Computed values

compound; symmetry; case; method; remark; result
Sc-doped AlN (P63mc, 2.78% of Al sites substituted, 1.3×10²¹ cm⁻³); -; non-SOC calculation, ordered array of neutral impurities, host at its undoped r2SCAN lattice constants; HSE06 on r2SCAN geometries; not checked against measurements; "free carriers per dopant in the host bands 0.00; calculated host bandgap before doping 5.582 eV; calculated eigenvalue gap between occupied and empty bands of the doped system on the k-mesh used 5.637 eV"
bare monoclinic HfO2(-111); -; one impact of a neutral 25 eV C atom, incident along the normal, on a line that passes 0.80 Å from O 1.2 Å below the top and 1.59 Å from Hf 1.2 Å below the top, slab at 0 K, at the moment of the greatest force on the projectile; r²SCAN; "not checked against measurements; one trajectory, not a mean"; potential energy V (zero for the slab at rest with the projectile far away) 9.16 eV
AlOs; #221; Al-site Hf (Hf_{Al}); PBEsol on r2SCAN geometries; not checked against measurements; solution energy of Hf relative to bulk Hf and bulk Al -0.40 eV
monoclinic HfO₂(001) slab contacted on both sides by TiN(111); -; "Ti atom (bonded to 3 N at 2.00 to 2.14 Å and 3 O at 2.03 to 2.17 Å; bonded to the added O; in the electrode's outer plane) at interstitial O (0.9 Å outside the electrode's outer plane) in a stack"; PBEsol ΔSCF on r2SCAN geometries; "atoms' shifts narrowly missed their lab check; one small model of the interface"; "Ti 2p3/2 BE (vs. E_F, calibrated to one measured line) 455.48 eV; Ti 2p binding energy shift with respect to the average peak position within the electrode without the defect -0.16 eV; initial-state Ti 2p CLS vs. the mean electrode-interior line without the defect -0.03 eV; Ti 2p BE shift due to core-hole screening, relative to the mean line inside the electrode with the defect absent -0.13 eV"